Calculated properties

amorphous SiO₂ surface carrying 4.1 × 10¹⁴ OH/cm², band of the Si-O stretch of O bonded to Hf and Si (one mode per cell) at the reacting site before the step O-H* + (O)2Hf(NEtMe)2* → (O)3Hf(NEtMe)* + HNEtMe (earlier: Hf(NEtMe)4 binds at O-H and loses NEtMe as HNEtMe, then the grafted group loses NEtMe as HNEtMe to another O-H), 1.5 nm² per periodic cell by rev-vdW-DF2 (remark: such values missed their lab check in r2SCAN+rVV10; one small patch, and a learned potential made the glass) => wave number (harmonic) 928 cm⁻¹
amorphous InGaZnO₄ surface carrying 6.9 × 10¹⁴ OH/cm², band of the symmetric C-H stretch of CH3 bonded to N (2 modes per cell) at the reacting site before the step O-H* + O-SiMe2(NMe2)* → (O)2SiMe2* + HNMe2 (earlier: SiMe2(NMe2)2 binds at O-H and loses NMe2 as HNMe2), 1.2 nm² per periodic cell by PBEsol (remark: such values missed their lab check in r2SCAN+rVV10; one small patch, and a learned potential made the glass) => harmonic freq. (intensity-weighted avg.) 2901 cm⁻¹
(0001) surface of β-Si₃N₄ bearing 6.0 OH and 6.0 NH per square nanometer, band of the antisymmetric C-H stretch of CH3 bonded to N (the higher in wavenumber of 2 such; 3 modes per cell) at the reacting site after the step O-H* + Hf(NMe2)4 → O-Hf(NMe2)3* + HNMe2, 1.5 nm² per periodic cell by rev-vdW-DF2 (remark: such values missed their lab check in r2SCAN+rVV10; the product may have lower forms) => harmonic freq. (intensity-weighted avg.) 3010 cm⁻¹
4H-SiC (space group P63mc), B on C's site next to B on Si's site, 4H polytype, charge 0, Cs symmetry, local vibrational mode: the highest of 2, mostly of atoms other than the defect's B and B, in a phonon gap by RPBE at r²SCAN's lattice (remark: its lab check passed, but had no case like this) => wave number within the harmonic approximation 684 cm⁻¹
bare Mo(110), band of the in-plane vibration of H bonded to three Mo (mixed with the up-and-down vibration of H bonded to three Mo; 2 modes per cell) at the reacting site before the step Me* + H* → CH4 (earlier: CH4 dissociates at a bond to H), 1.1 nm² cell by PBEsol (remark: such values missed their lab check in r2SCAN+rVV10) => harmonic freq. (intensity-weighted avg.) 867 cm⁻¹